Calculated properties

We ran rev-vdW-DF2 on MnSSe [#156] (1 + 1 superlattice) and found that its average volume per atom is 18.5 A^3/atom.

When carborundum [#65] is calculated with TASK, the computed bandgap is 0.00 eV. In the lab, SiC (4H, P63mc) shows a band gap of 3.23 eV (indirect).

When intermetallic Nb2Ir3Ru3 [#164] (2 + 2 superlattice) is calculated with DFT (PBEsol), the compression modulus is 318 GPa.

When the cesium scandium cadmium sulfide CsScCdS3 [#63] is calculated with SOGGA (remark: doubtful), the conduction-band effective mass is 1.49 m₀.